DFT results

1. BeCdSeTe (P3m1, no. 156), iodine substituting for selenium, 1 in 9: DFT (r2SCAN) (remark: doubtful: it includes the strain energy of another functional's geometry) substitutional energy 2.2 eV
2. Ag₂AlCu (P3m1, no. 156), (11-20) face, 5.7 Å film: DFT (PBE) work function 4.2 eV
3. Cd₂Se₃Sn (P-3m1, no. 164), neutral tin self-interstitial, 24-atom cell, from the pure elements: PET-OMat-S (machine-learned potential) energy of formation 1.9 eV
4. Mg₄O₅Zn (Immm, no. 71): SevenNet-l3i5 (machine-learned potential) formation energy -2.4 eV atom⁻¹
5. beta-N₄Si₃, (0001) face, 4.4 Å film: DFT (LDA) E_vac − E_CBM 4.9 eV; vs observed: N4Si3 (amorphous): electron affinity = 2.1 eV
6. BaF₆Ge (R-3m, no. 166), (11-20) face, 7.5 Å film: PBE+D3 calculated E_g (direct) 5.582 eV
7. PdTe₂ (Pa-3, no. 205), (001) face, 6.6 Å film: DFT (LDA) (remark: doubtful: it includes the strain energy of another functional's geometry) γ_surf 0.5 J/m^2
8. rhombohedral Ca₃O₅Si, neutral missing oxygen atom (site 2 of 9), 27-atom cell: revPBE calculated maximum gap around the Fermi energy 2.648 eV, calculated energy separation between the highest filled and lowest empty states 2.648 eV